Simulation summary

crystal & symmetry & system & method & remark & result \\
\hline
gallium nitride & - & Si$_{N}$, total magnetization (μB): 1 for q = +4, 0 for q = +3, metastable minimum for q = +4 & hybrid DFT (HSE06) & it has rearranged away from the named sites; one charge is never the lowest (negative U); the same atoms are lower as another defect; an unsure charge correction; from an extrapolated curve; such barriers missed their lab check, and real ones can be far lower & E$_b$,n (classical, CC diagram, q = +4 before capture) 1.57 eV \\
A-lanthanum oxide & - & H$_{i}$, total magnetization (μB): 1 for q = 0, 0 for q = -1, metastable minimum for q = 0 & HISS & one charge is never the lowest (negative U); the host also self-traps holes; such barriers missed their lab check, and real ones can be far lower & hole capture barrier E$_b$ (classical, CCD, initial charge state q = -1) 0.20 eV; nonradiative hole capture barrier in the Marcus approximation, charge state -1 before capture 0.14 eV \\
β-silicon nitride & - & Pt$_{Si}$, net magnetization 1 μB (q = -3), 0 μB (q = -4) & HISS & an unsure charge correction; such barriers missed their lab check, and real ones can be far lower & E$_b$,n (classical, CC diagram, q = -3 before capture) 0.06 eV; Marcus barrier for electron capture in charge state -3 0.02 eV \\
diamond-cubic Ge & Fd-3m & Ru on Ge's site, net spin 0 μB at charge 0 and 1 μB at charge -1 & HISS & the carrier changes its orbital on the way; from an extrapolated curve; such barriers missed their lab check, and real ones can be far lower & E$_b$,n (classical, CC diagram, q = 0 before capture) 0.01 eV; hole capture barrier E$_b$ (classical, CCD, initial charge state q = -1) 0.74 eV \\
monoclinic HfO2 & P21/c & As on O's site, on the O site with 3 Hf neighbours at a mean 2.08 Å, net spin 0 μB at charge +3 and 1 μB at charge +2, in a metastable form at charge +3 & DFT (r2SCAN) & it has rearranged away from the named sites; one charge is never the lowest (negative U); the host also self-traps holes; such barriers missed their lab check, and real ones can be far lower & hole capture barrier E$_b$ (classical, CCD, initial charge state q = +2) 0.15 eV; nonradiative hole capture barrier in the Marcus approximation, charge state +2 before capture 0.01 eV \\
cubic diamond (carbon) & - & V$_{C}$, net magnetization 3 μB (q = -1), 2 μB (q = -2) & hybrid DFT (HSE06) & from an extrapolated curve; such barriers missed their lab check, and real ones can be far lower & E$_b$,n (classical, CC diagram, q = -1 before capture) 0.43 eV \\
monoclinic IGZO & P2/m & Rh$_{Ga}$, cation-ordered cell, M = 0 μB at charge +2, M = 1 μB at charge +1 & DD-r2SCAN & a lower electronic state was found; from an extrapolated curve; such barriers missed their lab check, and real ones can be far lower & E$_b$,n (classical, CC diagram, q = +2 before capture) 0.60 eV \\
aluminum nitride & - & Si$_{N}$, net magnetization 3 μB (q = +2), 2 μB (q = +1) & DFT (r2SCAN) & the spin is unsure; such barriers missed their lab check, and real ones can be far lower & hole capture barrier E$_b$ (classical, CCD, initial charge state q = +1) 0.09 eV; nonradiative hole capture barrier in the Marcus approximation, charge state +1 before capture 0.07 eV \\
α-quartz silica & - & Sc$_{Si}$, net magnetization 1 μB (q = 0), 0 μB (q = -1) & DD-r2SCAN & from an extrapolated curve; such barriers missed their lab check, and real ones can be far lower & hole capture barrier E$_b$ (classical, CCD, initial charge state q = -1) 0.63 eV \\
beta-Ga2O3 & C2/m & interstitial N, net spin 1 μB at charge 0 and 0 μB at charge -1, in a metastable form at charge 0 & hybrid DFT (HSE06) & the carrier changes its orbital on the way; the host also self-traps holes; from an extrapolated curve; such barriers missed their lab check, and real ones can be far lower & hole capture barrier E$_b$ (classical, CCD, initial charge state q = -1) 0.27 eV \\
indium phosphide & - & V$_{In}$, net magnetization 1 μB (q = -2), 0 μB (q = -3) & hybrid DFT (HSE06) & the carrier changes its orbital on the way; such barriers missed their lab check, and real ones can be far lower & E$_b$,n (classical, CC diagram, q = -2 before capture) 0.00 eV; Marcus barrier for electron capture in charge state -2 0.00 eV; nonradiative hole capture barrier in the Marcus approximation, charge state -3 before capture 0.24 eV \\
monoclinic HZO & Pc & H$_{i}$, net magnetization 0 μB (q = +1), 1 μB (q = 0) & DFT (r2SCAN) & one charge is never the lowest (negative U); from an extrapolated curve; such barriers missed their lab check, and real ones can be far lower & E$_b$,n (classical, CC diagram, q = +1 before capture) 0.22 eV; Marcus barrier for electron capture in charge state +1 0.24 eV \\